At the DFT (r2SCAN) level, Au₄Zn₅ intermetallic (No. 139) shows a principal EFG component Vzz at the Au site of -1.24 ×10²¹ V/m², an asymmetry parameter of the electric field gradient at Au of 0.93, an Au quadrupolar coupling constant CQ (absolute value) of 16.4 MHz and a highest ν_NQR(Au) of 9.31 MHz.
At the DFT (r2SCAN) level, Mn₂Pd₅Pt intermetallic (No. 55) shows a principal EFG component Vzz at the Pt site of -3.55 ×10²¹ V/m² and an asymmetry parameter of the electric field gradient at Pt of 0.14.
At the DFT (r2SCAN) level, CaLa₂Au intermetallic (No. 99) shows a principal EFG component Vzz at the Ca site of 0.24 ×10²¹ V/m², an asymmetry parameter of the electric field gradient at Ca of 0.23, a Ca quadrupolar coupling constant CQ (absolute value) of 0.235 MHz, a highest ν_NQR(Ca) of 0.050 MHz, a principal EFG component Vzz at the Au site of -8.92 ×10²¹ V/m² and an asymmetry parameter of the electric field gradient at Au of 0.00.
At the r²SCAN+rVV10 level, rubidium silver gold sulfide (RbAgAu₂S₂) (No. 12) shows a principal EFG component Vzz at the Au site of -48.3 ×10²¹ V/m², an asymmetry parameter of the electric field gradient at Au of 0.14, an Au quadrupolar coupling constant CQ (absolute value) of 638 MHz and a highest ν_NQR(Au) of 320 MHz.
At the r²SCAN+rVV10 level, Hg3HfSe2Cl6 (P21/c) shows a principal EFG component Vzz at the Hf site of 2.49 ×10²¹ V/m², a Hf quadrupolar coupling constant CQ (absolute value) of 203 MHz and a highest ν_NQR(Hf) of 41.6 MHz.
At the DFT (r2SCAN) level, scandium platinum boride (ScPt₂B) (No. 180) shows a principal EFG component Vzz at the Pt site of 16.2 ×10²¹ V/m² and an asymmetry parameter of the electric field gradient at Pt of 0.22.
At the DFT (r2SCAN) level, TaRh₂Ir intermetallic (No. 123) shows a principal EFG component Vzz at the Ir site of -5.90 ×10²¹ V/m², an asymmetry parameter of the electric field gradient at Ir of 0.00, an Ir quadrupolar coupling constant CQ (absolute value) of 116 MHz and a highest ν_NQR(Ir) of 58.2 MHz.
According to DFT (r2SCAN), MnRh₃Pt intermetallic (No. 11) has a principal EFG component Vzz at the Pt site of 0.95 ×10²¹ V/m² and an asymmetry parameter of the electric field gradient at Pt of 0.67.
According to DFT (r2SCAN), Ru5PtGa6 (Immm) has a principal EFG component Vzz at the Pt site of -5.66 ×10²¹ V/m² and an asymmetry parameter of the electric field gradient at Pt of 1.
According to DFT (r2SCAN), cesium sodium mercury fluoride (CsNa₃Hg₄F₁₂) (No. 204) has a principal EFG component Vzz at the Hg site of 5.07 ×10²¹ V/m².
At the DFT (r2SCAN) level, Y3PtSi3 (Imm2) shows a principal EFG component Vzz at the Pt site of 26.0 ×10²¹ V/m² and an asymmetry parameter of the electric field gradient at Pt of 0.49.
According to DFT (r2SCAN), Ni₂RuPt intermetallic (No. 123) has a principal EFG component Vzz at the Ru site of -0.50 ×10²¹ V/m².